Task: estimate the LAK result for CuCNS in P63mc.
Answer: formation energy -0.01 eV/atom

Q: What does PET-MAD-S 1.6 (machine-learned potential) give for GeIn$_{4}$Sb$_{2}$Se in I-42m, No. 121?
A: The formation energy is -0.26 eV/atom.

Q: What does DFT (PBEsol) give for AlCa$_{2}$Ir$_{2}$ in Immm, No. 71?
A: The formation energy is -0.57 eV/atom.

Q: What does r2SCAN+rVV10 give for silicon carbide in P6$_{3}$/mmc, No. 194?
A: The formation energy is 0.20 eV/atom.
In the lab, SiC (phase not stated) shows a formation enthalpy of -65.3 kJ/mol (298 K, marked uncertain).

Q: What does MACE-MPA-0 (machine-learned potential) give for MgPd$_{2}$Si$_{2}$ in Cmcm, No. 63?
A: The formation energy is -0.55 eV/atom.

Task: estimate the r2SCAN meta-GGA result for TaNb4VC3 in Cm.
Answer: formation energy -0.61 eV/atom

Task: estimate the DFT (PBEsol) result for Sr3Mg2Ag2As4 in P-3m1.
Answer: formation energy -0.87 eV/atom

Task: estimate the DFT-LDA result for In2Ga2AlSb5 in C222 (remark: doubtful: it includes the strain energy of another functional's geometry).
Answer: formation energy -0.11 eV/atom